zinc-blende ZnS, Pb_Zn by DFT-r2SCAN => Pb–S nearest-neighbour bond length for charge +2 2.51 Å, Pb displacement from the ideal lattice site, charge state +2 0.06 Å, Pb–S nearest-neighbour bond length for charge +1 2.60 Å, Pb displacement from the ideal lattice site, charge state +1 0.05 Å
rhombohedral molybdenum disulfide, Pb_Mo by DD-RSH-CAM => Pb–S nearest-neighbour bond length for charge 0 2.60 Å, Pb displacement from the ideal lattice site, charge state 0 0.05 Å, Pb–S nearest-neighbour bond length for charge -1 2.60 Å, Pb displacement from the ideal lattice site, charge state -1 0.05 Å, Pb–S nearest-neighbour bond length for charge -2 2.60 Å, Pb displacement from the ideal lattice site, charge state -2 0.02 Å